Within HSE06, B vacancy in RbBS3 (space group P21/c) (remark: further charges may be stable) is found to have a (1+/0) donor level above the valence band of 0.89 eV, a (1+/0) donor level below the conduction band of 2.58 eV, a (0/1-) acceptor level above the valence band of 0.97 eV, a (0/1-) acceptor level below the conduction band of 2.50 eV, a (1-/3-) transition level above the valence band of 2.59 eV and a (1-/3-) transition level below the conduction band of 0.88 eV.
the (001) InSb(P₂O₇)₂ surface (space group Pna2₁) (2 O termination above O, from the bulk band edges) was studied in HSE06, where its ionisation energy equals 11.07 eV.
La on Ba's site in Ba4TiSb4 (space group P42/nmc) was studied in r2SCAN+rVV10 with HSE06 band edges, where its unpaired-spin count for q = +1 equals 0.00 and its unpaired-spin count for q = 0 equals 1.
the (102) MgMnGa₄Se₈ surface (space group P4̄) (MnGa₂Se₃ termination above Se, from the bulk band edges) was studied in HSE06, where its conduction band minimum below the vacuum level equals 3.85 eV.